Crystal  System  Theory  Remark  Result
the reaction SiOC(CH3)(CHC(CH3)(O))* → acac* + Si* on Ru(10-15)  acac: acetylacetonate  RPBE//rev-vdW-DF2  not checked against measurements  reaction energy E$_{rxn}$, non-interacting separate adsorbates -0.47 eV
reaction TaI* + H* → Ta* + HI* on Al-terminated Al$_{3}$Ta(110)  -  optB88-vdW//rev-vdW-DF2  this method puts whole depositions too far uphill  reaction energy E$_{rxn}$, non-interacting separate adsorbates 2.08 eV
cleavage of boron from surface-bound BBB, with B2 and B both staying adsorbed, on C54-TiSi$_{2}$(111) terminated by silicon  -  r2SCAN+rVV10//rev-vdW-DF2  not checked against measurements; the surface itself rearranges  reaction energy E$_{rxn}$, non-interacting separate adsorbates -0.23 eV
OH-terminated a-MoO$_{3}$ (4.1 OH/nm²) as a model for molybdenum native oxide  reaction O-H* + Ru(EtCp)(NC4H4) → O-Ru(EtCp)* + pyrrole (Ru(EtCp)(NC4H4) = (ethylcyclopentadienyl)(pyrrolyl)ruthenium), 1.46 nm² supercell  r2SCAN+rVV10  not checked against measurements; one patch of a glass that a learned potential made  overall reaction energy, separated reactants to separated products -0.79 eV
clean (110) facet of W  reaction Ru(EtCp)2 → Ru(EtCp)* + EtCp* (Ru(EtCp)2 = bis(ethylcyclopentadienyl)ruthenium), 1.13 nm² supercell  optB88-vdW//r2SCAN+rVV10  not checked against measurements  reaction energy before product desorption, relative to the separated reactants -3.67 eV
the reaction CHCCCHCHC* → CCHCHC* + CHC* on Ir(211) precovered with 5.5 O per nm²  1.09 nm² cell  r2SCAN+rVV10//rev-vdW-DF2  not checked against measurements  reaction energy E$_{rxn}$, non-interacting separate adsorbates -0.84 eV
hydroxylated ($\bar{1}$11) surface of monoclinic ZrO$_{2}$, bearing 4.5 bridging OH groups per square nanometre  reaction O-Zr(C5H5)(NMe2)2* + O → O-Zr(C5H5)(NMe2)(NMeCH2)* + OH (hydrogen abstraction by a radical; following O-H* + ZrCp(NMe2)3 → O-Zr(C5H5)(NMe2)2* + HNMe2; the grafted Zr is bonded to two O of the surface), 1.33 nm² surface cell  HSE06-D3(BJ)//r2SCAN+rVV10  not checked against measurements  reaction energy ΔE, separated reactants → separated products -0.84 eV
the reaction CHOH* → HCO* + H* on Si-terminated Mo3Si(110)  -  r2SCAN+rVV10//rev-vdW-DF2  not checked against measurements  reaction energy E$_{rxn}$, non-interacting separate adsorbates 0.03 eV
a-HfO$_{2}$ (6.7 OH/nm²)  reaction O-H* + Hf(MeCp)2Me(OMe) → O-Hf(MeCp)2Me* + MeOH (Hf(MeCp)2Me(OMe) = methoxo(methyl)bis(methylcyclopentadienyl)hafnium) at a full inhibitor layer of acetic acid (bound by AcOH + OH* → C2H3O2* + H2O; 6.7 per nm²), less one molecule per cell,, 1.19 nm² supercell  r2SCAN+rVV10  not checked against measurements; a surface atom is drawn up, over an unknown barrier; one patch of a glass that a learned potential made  reaction energy before product desorption, relative to the separated reactants 0.21 eV
dissociation of adsorbed CH$_{3}$C(CH$_{2}$)CH$_{3}$ into CH$_{3}$C(CH$_{2}$)CH$_{2}$* and H* on Al-terminated θ-CuAl$_{2}$(001)  -  rev-vdW-DF2  not checked against measurements  reaction energy E$_{rxn}$, non-interacting separate adsorbates 0.16 eV
a-Ta$_{2}$O$_{5}$ (4.7 OH/nm²)  reaction O-H* + MoO2Cl2 → O-MoOCl2(OH)* at a full inhibitor layer of butylphosphonic acid (bound by BuPO3H2 + OH* → PC4H10O3* + H2O; 4.7 per nm²), less one molecule per cell,, 1.27 nm² supercell  r2SCAN+rVV10  not checked against measurements; a surface atom is drawn up, over an unknown barrier; one patch of a glass that a learned potential made; the reference layer relaxed to a lower form; the slab has a lower form  reaction energy before product desorption, relative to the separated reactants -0.04 eV
decomposition of adsorbed Rh(CH3)Cl2 to adsorbed RhCl2 and adsorbed CH3 on the Rh(111) surface  -  rev-vdW-DF2  this method puts whole depositions too far uphill  reaction energy E$_{rxn}$, non-interacting separate adsorbates -0.20 eV
reaction cyclo[CCCHCHCH]* → CCHCHCHC* on Al-terminated γ-TiAl(110)  -  rev-vdW-DF2  not checked against measurements  reaction energy E$_{rxn}$, non-interacting separate adsorbates -0.48 eV
Ti(HI)(NH)I$_{2}$* dissociation into Ti(NH)I$_{2}$* and HI* on the N/Ti-terminated TiN(100) surface  -  rev-vdW-DF2  this method puts whole depositions too far uphill  reaction energy E$_{rxn}$, non-interacting separate adsorbates 0.07 eV
SiHN(CH$_{3}$)$_{2}$ dissociation into N(CH$_{3}$)$_{2}$ and SiH on the Si-terminated (011) surface of PtSi (lattice axes b < a < c)  -  RPBE//rev-vdW-DF2  not checked against measurements  reaction energy E$_{rxn}$, non-interacting separate adsorbates -0.05 eV
a-SiO$_{2}$ (4.1 OH/nm²)  reaction [C5H9O2]* + MoCl5 → Cl* + [C5H9O2]MoCl4 at a full inhibitor layer of pivalic acid (bound by tBuCOOH + OH* → C5H9O2* + H2O; 2.8 per nm²), less one molecule per cell,, 1.45 nm² supercell  optB88-vdW//r2SCAN+rVV10  not checked against measurements; one patch of a glass that a learned potential made; the slab has a lower form  reaction energy before product desorption, relative to the separated reactants -0.50 eV; overall reaction energy, separated reactants to separated products 0.14 eV